DFT results

[transition-state theory on rev-vdW-DF2//r2SCAN+rVV10] β-Si3N4(0001) with 6.0 OH/nm² and 6.0 NH/nm², reaction O-H* + Ru(tmm)(CO)3 → O-Ru(CO)3(tmm·H)* (Ru(tmm)(CO)3 = tricarbonyl(trimethylenemethane)ruthenium) at a full inhibitor layer of bis(dimethylamino)dimethylsilane (bound by SiMe2(NMe2)2 + H* → SiC4H12N* + C2H7N; 2.0 per nm²), less one molecule per cell,, 1.50 nm² cell, gas at 10 Pa (remark: not checked against measurements; the product can fall back, so it assumes a further step that takes 1 s; the slab has a lower form; with estimated vibrations): log10 of the net rate per site in s⁻¹ at 150 °C, for this reaction in the absence of competing ones = -11.8, log10 of the net rate per site in s⁻¹ at 250 °C, for this reaction in the absence of competing ones = -12.2, log10 of the net rate per site in s⁻¹ at 350 °C, for this reaction in the absence of competing ones = -12.5